crystal, space group, system, theory, remark, result
monoclinic HfO2, P21/c, "Al on Hf's site next to a vacancy of O, charge +1, on the O site with 3 Hf at 2.04 to 2.14 Å, atom: Al with 5 O at 1.83 to 2.06 Å, part of the defect", PBEsol ΔSCF on r2SCAN geometries, "such values missed their lab check, which had only other elements", core-level Al 2p binding-energy shift (relative to Al on Hf's site at charge -1) 0.43 eV
Ti3AlC(001)/amorphous HfO2/Ti3AlC(001), -, Al atom (bonded to 8 Ti at 2.65 to 2.92 Å; in the electrode's outer plane) in a stack, r2SCAN ΔSCF, atoms' shifts narrowly missed their lab check; one small model of the interface; the stack's own moments are left out; the frozen core made Al's shifts 12% off in test molecules, core-level Al 2p binding-energy shift (relative to the mean line inside the electrode) -0.40 eV
Al2O3-on-germanium system with (001) substrate orientation, -, Al atom (bonded to 4 O at 1.74 to 1.79 Å; 4.9 Å into the amorphous Al2O3 from the interface) in a stack, PBEsol ΔSCF on HSE06 geometries, atoms' shifts narrowly missed their lab check; one small model of the interface; the frozen core made Al's shifts 12% off in test molecules, core-level Al 2p binding-energy shift (relative to the mean line inside the amorphous Al2O3) -0.02 eV; initial-state part of the Al 2p shift (relative to the mean line inside the amorphous Al2O3) 0.00 eV; final-state (screening) part of the Al 2p shift (relative to the mean line inside the amorphous Al2O3) -0.02 eV
bilayer of a-ZrO2 on top of a-Al2O3, -, Al atom (bonded to 5 O at 1.81 to 1.98 Å; 5.6 Å into the amorphous Al2O3 from the interface) in a stack, PBEsol ΔSCF on HSE06 geometries, atoms' shifts narrowly missed their lab check; one small model of the interface; the frozen core made Al's shifts 12% off in test molecules, core-level Al 2p binding-energy shift (relative to the mean line inside the amorphous Al2O3) -0.14 eV; initial-state part of the Al 2p shift (relative to the mean line inside the amorphous Al2O3) -0.06 eV; final-state (screening) part of the Al 2p shift (relative to the mean line inside the amorphous Al2O3) -0.08 eV
aluminum arsenide, -, "germanium substituting for aluminum (Ge_Al), charge +1, atom: Al with 4 As at 2.45 to 2.49 Å, 4.0 Å from the defect", r2SCAN ΔSCF, "such values missed their lab check, which had only other elements", core-level Al 2p binding-energy shift (relative to the perfect crystal) 0.33 eV; initial-state part of the Al 2p shift (relative to the perfect crystal) 0.33 eV; final-state (screening) part of the Al 2p shift (relative to the perfect crystal) 0.00 eV
amorphous Al2O3 with an orthorhombic Hf0.5Zr0.5O2(100) overlayer, -, Al atom (bonded to 1 H at 1.69 Å and 4 O at 1.84 to 1.92 Å; bonded to the added H; 3.6 Å into the amorphous Al2O3 from the interface) at interstitial H (charge -1; 2.3 Å into the amorphous Al2O3 from the interface) in a stack, r2SCAN ΔSCF on HSE06 geometries, atoms' shifts narrowly missed their lab check; one small model of the interface; the alloy is an ordered stand-in; includes a wider rearrangement of the stack; atoms move off their sites; the frozen core made Al's shifts 12% off in test molecules, core-level Al 2p binding-energy shift (relative to the mean line inside the amorphous Al2O3 without the defect) -0.51 eV
bilayer of a-Al2O3 on top of a-SiO2, -, Al atom (bonded to 4 O at 1.68 to 1.89 Å; 1.9 Å from the defect's centre; 0.9 Å into the amorphous Al2O3 from the interface) at an O vacancy (charge +2; 1.2 Å into the amorphous Al2O3 from the interface) in a stack, HSE06 ΔSCF, atoms' shifts narrowly missed their lab check; one small model of the interface; includes a wider rearrangement of the stack; the frozen core made Al's shifts 12% off in test molecules, core-level Al 2p binding-energy shift (relative to the same atom without the defect) 2.01 eV
amorphous Al2O3 on amorphous InGaZnO4, -, Al atom (bonded to 4 O at 1.75 to 1.80 Å; 3.2 Å from the defect's centre; 0.4 Å into the amorphous Al2O3 from the interface) at interstitial H (charge +1; 2.2 Å into the amorphous InGaZnO4 from the interface) in a stack, PBEsol ΔSCF on HSE06 geometries, atoms' shifts narrowly missed their lab check; one small model of the interface; includes a wider rearrangement of the stack; the frozen core made Al's shifts 12% off in test molecules, core-level Al 2p binding-energy shift (relative to the mean line inside the amorphous Al2O3 without the defect) 0.31 eV; initial-state part of the Al 2p shift (relative to the mean line inside the amorphous Al2O3 without the defect) 0.42 eV; final-state (screening) part of the Al 2p shift (relative to the mean line inside the amorphous Al2O3 without the defect) -0.11 eV
wurtzite AlN, P63mc, "Si on Al's site next to a vacancy of N, charge 0, atom: Al with 3 N at 1.89 to 1.93 Å, 1.8 Å from the defect", HSE06 ΔSCF on r2SCAN geometries, "such values missed their lab check, which had only other elements", core-level Al 2p binding-energy shift (relative to the perfect crystal) -0.31 eV
Al2O3 on a 4H-SiC(0001) substrate, -, "Al atom (bonded to 4 O at 1.81 to 2.27 Å, 2 C at 2.12 to 2.33 Å and 1 Si at 2.49 Å; 2.3 Å from the defect's centre; 0.8 Å into the amorphous Al2O3 from the interface at the C face (000-1) of 4H-SiC) at a C dangling bond (backed by three Si) (charge -1; 0.9 Å into the 4H-SiC from the interface at the C face (000-1) of 4H-SiC) in a stack", HSE06 ΔSCF, atoms' shifts narrowly missed their lab check; one small model of the interface; the frozen core made Al's shifts 12% off in test molecules, core-level Al 2p binding-energy shift (relative to the mean line inside the amorphous Al2O3 without the defect) -1.20 eV
alpha-aluminum oxide, -, "bismuth-for-aluminum substitution, charge +2, atom: Al with 6 O at 1.81 to 2.08 Å, 2.9 Å from the defect", HSE06 ΔSCF on r2SCAN geometries, "such values missed their lab check, which had only other elements", core-level Al 2p binding-energy shift (relative to the perfect crystal) 1.13 eV
As-terminated In0.5Ga0.5As(001) capped with Al2O3, -, Al atom (bonded to 4 O at 1.71 to 1.88 Å; 5.8 Å into the amorphous Al2O3 from the interface) in a stack, r2SCAN ΔSCF on HSE06 geometries, atoms' shifts narrowly missed their lab check; one small model of the interface; the alloy is an ordered stand-in; the frozen core made Al's shifts 12% off in test molecules, core-level Al 2p binding-energy shift (relative to the mean line inside the amorphous Al2O3) -0.36 eV